Simulation summary

sodium silver manganese telluride NaAgMnTe2 (Cm) by r²SCAN → volume 27.6 Å³/atom